compound, space group, system, functional, remark, formation enthalpy [eV]
Al3GaSb4, "I-42m, No. 121", "neutral aluminum vacancy (site 2 of 2), 32-atom cell, from the pure elements", r²SCAN, doubtful, 2.7
Sn2HfS3Se3, -, "neutral sulfur vacancy (next to 1 Hf and 2 Sn) in a sheet, 27-atom cell, from the pure elements", r2SCAN+SOC, doubtful: it includes the strain energy of another functional's geometry, 2.2
AuPtTi6, "Pm-3, No. 200", "neutral titanium-on-gold antisite defect, 32-atom cell, from the pure elements", AM05, doubtful: it includes the strain energy of another functional's geometry, 2.1
Ti5Ge2Si, "Fmmm, No. 69", "neutral titanium-on-germanium antisite defect, 32-atom cell, from the pure elements", r2SCAN+SOC, doubtful: it includes the strain energy of another functional's geometry, 2.4
AuCo3Sb12, "R-3, No. 148", "neutral antimony vacancy (next to 1 Au, 1 Co and 2 Sb), 32-atom cell, from the pure elements", r2SCAN+rVV10, doubtful: it includes the strain energy of another functional's geometry, 1.8
Ra2ScWO6, Fm-3m, "neutral W-on-Sc antisite, 40-atom cell, from the pure elements", r2SCAN+SOC, -, 6.1
Zr2TiS6, -, "neutral S vacancy (next to 1 Ti and 2 Zr) in a sheet, 27-atom cell, from the pure elements", r²SCAN, doubtful, 2.8
SnSiGe2, "P-4m2, No. 115", "neutral germanium-on-silicon antisite defect, 32-atom cell, from the pure elements", vdW-DF-C09, doubtful: it includes the strain energy of another functional's geometry, -0.1
NbCo2Te3, P21/m, "neutral Co vacancy (9-fold site), 24-atom cell, from the pure elements", rVV10, -, 0.3
GaPdRhBa2, "P4/nmm, No. 129", "neutral palladium-on-gallium antisite defect, 30-atom cell, from the pure elements", LDA, doubtful: it includes the strain energy of another functional's geometry, 1.6
Sn2In4Au3, "P-3m1, No. 164", "neutral native tin interstitial, 36-atom cell, from the pure elements", SOGGA, doubtful: it includes the strain energy of another functional's geometry, 1.1
Sc3Si, Pnma, "neutral Sc vacancy (3-fold site), 32-atom cell, Sc-rich", PET-OMAD-S (machine-learned potential), -, 2.1
KCuF3, Pm-3m, "neutral Cu vacancy, 40-atom cell, from the pure elements", HSE, doubtful: it includes the strain energy of another functional's geometry, 1.5
AlZr5Sb3, "P6_3/mcm, No. 193", "neutral zirconium-on-aluminum antisite defect, 36-atom cell, from the pure elements", GGA-PBEsol, -, 2.4
Sc3Pt7Si4, P-1, "neutral Pt vacancy (next to 5 Pt, 4 Sc and 3 Si), 28-atom cell, from the pure elements", r²SCAN, -, 2.1
Pt8La2P, "Cm, No. 8", "neutral lanthanum vacancy, 33-atom cell, from the pure elements", r²SCAN, -, 5.7